Computed values

HISS run on Ca3YZr2N6 (C2/m, No. 12), (010) slab, d_slab = 5.0 Å finished: work function = 4.1 eV
r²SCAN+D3(BJ) run on MgIn2 (C2/c), (001) surface, 20.6 Å film finished: density of states within about 0.2 eV of the Fermi level = 0.366 states/eV per atom
AM05 run on ordered KI0.5Cl0.5 (P4/mmm, No. 123) finished: bulk modulus = 12 GPa
DFT-r2SCAN run on Li2CdSb (Fm-3m), (110) surface, 4.7 Å film finished: work function = 3.6 eV
DFT-PBEsol run on BaNbRhO6 (P312, No. 149), (11-20) slab, d_slab = 10.5 Å (remark: doubtful: the cells may be in different spin or electronic states, so their differences needn't come from the stated change) finished: net magnetic moment = 0.0 μB per atom
DFT-r2SCAN run on Mg6SSe5 (C2/m, No. 12), (010) slab, d_slab = 11.5 Å finished: theoretical band gap = 1.8 eV
DFT-HSE06 run on Pt5Pd3 (P4/mmm), (110) surface, 5.9 Å film (remark: doubtful: it includes the strain energy of another functional's geometry) finished: surface energy = 1.8 J/m²
DFT-PBEsol run on YPt2Ge (Pnma, No. 62), germanium-site silicon, 1 out of 8 finished: density of states within about 0.4 eV of the Fermi level = 0.368 states/eV per atom